Calculations on a neutral W antisite on the Co site (next to 8 Co, 2 Nb, 1 Ta and 1 W) in Co9NbTaW [Amm2] (periodic cell with 24 atoms) with r2SCAN yield a mean outward displacement of first-shell atoms from the defect site of 0.052 Å and a largest displacement of a host atom of 0.107 Å.
With PBEsol, we obtain for a neutral P vacancy defect (site 1 of 3) in ordered InP0.5Sb0.5 [P3m1] (periodic cell with 36 atoms) a mean outward displacement of first-shell atoms from the defect site of -0.376 Å and a largest displacement of a host atom of 1.398 Å.
With r2SCAN, we obtain for a neutral N vacancy defect (site 2 of 3) in AlGa2N3 [P-4m2] (periodic cell with 48 atoms) a mean outward displacement of first-shell atoms from the defect site of -0.038 Å and a largest displacement of a host atom of 0.083 Å.
Calculations on a neutral S vacancy defect (site 2 of 3) in S3SeSnTa [P3m1] (periodic cell with 24 atoms) with r2SCAN+D3(BJ) yield a mean outward displacement of first-shell atoms from the defect site of -0.099 Å and a largest displacement of a host atom of 1.144 Å.
With r2SCAN, we obtain for a neutral Pb vacancy defect (site 4 of 4) in ordered Pb2SnSe1.5Te1.5 [P1] (periodic cell with 24 atoms) a mean outward displacement of first-shell atoms from the defect site of 0.012 Å and a largest displacement of a host atom of 0.644 Å.
Calculations on a neutral Te-on-In antisite (site 3 of 3) in InTe [C2/m] (36-atom cell) with r2SCAN+D3(BJ) yield a mean outward displacement of first-shell atoms from the defect site of 0.228 Å and a largest displacement of a host atom of 0.407 Å.
With PBEsol, we obtain for a neutral Ge vacancy defect (4-fold site) in Ge4HfN8Si [R3m] (periodic cell with 28 atoms) a mean outward displacement of first-shell atoms from the defect site of 0.177 Å and a largest displacement of a host atom of 0.205 Å.
With r2SCAN, we obtain for a neutral Hf vacancy defect in HfNi6Sn [P4/mmm] (periodic cell with 32 atoms) a mean outward displacement of first-shell atoms from the defect site of -0.086 Å and a largest displacement of a host atom of 0.094 Å.
With r2SCAN, we obtain for a neutral C antisite on the Cl site in C2ClN2NiRb [I4/mmm] (periodic cell with 28 atoms) a mean outward displacement of first-shell atoms from the defect site of -1.243 Å and a largest displacement of a host atom of 1.243 Å.
Calculations on a neutral Mo vacancy defect (next to 2 Ta and 6 W) in Mo6TaW5 [Immm] (periodic cell with 24 atoms) with r2SCAN yield a mean outward displacement of first-shell atoms from the defect site of -0.035 Å and a largest displacement of a host atom of 0.087 Å.
With r2SCAN, we obtain for a neutral V vacancy (6-fold site) in V3C2Si [P63/mmc] (48-atom cell) a mean outward displacement of first-shell atoms from the defect site of 0.013 Å and a largest displacement of a host atom of 0.057 Å.
Calculations on a neutral Te vacancy defect (site 3 of 3) in ordered W0.5Mo0.5Se0.5Te1.5 [Pmm2] (periodic cell with 24 atoms) with r2SCAN+rVV10 yield a mean outward displacement of first-shell atoms from the defect site of -0.112 Å and a largest displacement of a host atom of 0.154 Å.